Within r2SCAN, LiMg4Cd2Ga (space group I4/mcm, no. 140) is found to have an energy above competing phases of 41 meV/atom and a states at Fermi level of 0.34 per eV per atom.
Within r²SCAN+rVV10, simple cubic Bi (space group Pm-3m, no. 221) is found to have a net moment of 0.00 μB/atom.
Within r2SCAN, Ti3O2N2 (space group Cmmm, no. 65) is found to have a bulk modulus of 212 GPa.
ordered Mg0.5Hg0.125Cd0.25Zn0.125Sb2 (space group I222, no. 23) was studied in HSE06, where its calculated band gap equals 0.92 eV.
Within r²SCAN+DMFT at 600 K with no U on the anions and a fixed double counting, ScMn3Co4Sb4 (space group P-43m) (double counting: fixed, bands: r2scan, kelvin: 600, wavelength: 5000) is found to have a paramagnet's gap in DMFT's optics of 0.0 eV, a reflectance at 5000 nm by DMFT of 73 %, an absorption coefficient at 5000 nm by DMFT of 15.8 per μm, a weight of the conductivity under 0.5 eV by DMFT, as a share of the bands' of 66 %, a solar absorptance of a flat surface by DMFT of 47 % and a daylight transmittance of a metal's 10 nm film by DMFT of 31 %.
Cr2O4F (space group C2/c, no. 15) was studied in r2SCAN, where its bulk modulus equals 50 GPa.
Within r2SCAN, MgNiO3 (space group R-3, no. 148) is found to have a shear modulus of 102 GPa and a Young's modulus of 258 GPa.
Experiment gives B2O3 (P3121) a density of 2.56 g/cm³ (B2O3-I (hexagonal)) and a cohesive energy of 6.4718 eV per atom (hexagonal, 0 K). α-B2O3 (space group P3_121, no. 152) was studied in r2SCAN, where its density equals 2.53 g/cm³, its energy above competing phases equals -1553 meV/atom and its cohesive energy equals 6.72 eV/atom.
SnSb4As3 (space group R3m) was studied in r2SCAN, where its energy above competing phases equals 23 meV/atom and its states at Fermi level equals 0.24 per eV per atom.
Sr2CuBi (space group Fm-3m, no. 225) (temperature: 300, bands: hse06, carriers: electrons, doping: 19) was studied in r²SCAN's bands fitted to HSE06's (with spin-orbit coupling), where its band gap of the bands used, in HSE06 with spin-orbit coupling equals 0.22 eV.
Within r2SCAN, Cu5Zn4Al (space group P4/mmm, no. 123) is found to have a spin polarisation of the current, negative for the minority spin of 0.00 %, a lowest plasma frequency of any direction of 8.04 eV, a highest plasma frequency of any direction of 8.44 eV, a resistivity times mean free path of 9.0 10⁻¹⁶ Ω m², a resistivity times mean free path, along the best axis of 8.5 10⁻¹⁶ Ω m² and a resistivity times mean free path, along the worst axis of 10.1 10⁻¹⁶ Ω m².
MgSb2Se2S2 (space group Pnma, no. 62) was studied in r2SCAN, where its density equals 4.53 g/cm³, its energy above competing phases equals 38 meV/atom and its cohesive energy equals 3.19 eV/atom.
filled skutterudite YFe4P12 was studied in r2SCAN, where its volume equals 13.7 Å³/atom.
YSi9O2 (space group P-3m1, no. 164) was studied in r2SCAN, where its density equals 2.83 g/cm³, its energy above competing phases equals 37 meV/atom and its cohesive energy equals 5.29 eV/atom.
Within r2SCAN, pyrochlore AlF3 is found to have an electronic permittivity of 1.69, a lowest optical vibration at Γ of 174 cm⁻¹ and a highest vibration at Γ, with the longitudinal shift of 759 cm⁻¹.
InSbS (space group Pnma, no. 62) was studied in r²SCAN+rVV10, where its energy of formation equals -0.44 eV/atom.
In2S15 (space group R3, no. 146) was studied in HSE06, where its net moment equals 0.00 μB/atom.
Within the Boltzmann equation for a metal (on r²SCAN's electron-phonon coupling, with PBEsol's spin-orbit correction), BaTa4O6 (space group P4/mmm) (spin-orbit: if heavy) is found to have a phonon-limited resistivity at 300 K in r2SCAN, with any correction for spin-orbit coupling of 27.81 μΩ cm, a phonon-limited resistivity at 300 K along the best direction of 27.09 μΩ cm, a ratio of the highest to the lowest resistivity by direction of 1.08, a mean free path of electrons at 300 K in r2SCAN, with any correction for spin-orbit coupling of 11.3 nm, a Drude lifetime of the electrons at 300 K in r2SCAN, with any correction for spin-orbit coupling of 19.4 fs and a resistivity at 300 K of a square wire 8 nm wide in r2SCAN, with any correction for spin-orbit coupling of 53.8 μΩ cm.
Within B3LYP, NaAlTi7O16 (space group Pmm2, no. 25) is found to have a calculated band gap of 4.38 eV.
ZrSnO4 (space group Cmmm, no. 65) (temperature: 300) was studied in HSE06, where its lattice thermal conductivity in its best direction at 300 K by the Boltzmann equation in HSE06 equals 40.75 W/(m K), its mean lattice thermal conductivity with one isotope of each element at 300 K by the Boltzmann equation in HSE06 equals 31.05 W/(m K), its share of the heat-carrying phonons' scattering that is by four-phonon collisions at 300 K by the Boltzmann equation in HSE06 equals 3.5 %, its free path beyond which half of the heat is carried at 300 K by the Boltzmann equation in HSE06 equals 63.5 nm, its lattice thermal conductivity along a at 300 K by the Boltzmann equation in HSE06 equals 25.56 W/(m K) and its lattice thermal conductivity along b at 300 K by the Boltzmann equation in HSE06 equals 24.19 W/(m K).
Within r²SCAN+rVV10, CsAlTiO4 (space group Pna2_1, no. 33) is found to have a bulk modulus of 39 GPa.
HgAsP (space group R3m, no. 160) was studied in r²SCAN+rVV10, where its density equals 6.85 g/cm³, its energy above competing phases equals 63 meV/atom and its cohesive energy equals 2.39 eV/atom.
Within r²SCAN+rVV10, Mg2CdTe3 (space group P3m1) is found to have a volume of 33.8 Å³/atom.
Ba3Tm4O9 (space group R32, no. 155) was studied in HSE06, where its energy of formation equals -3.35 eV/atom.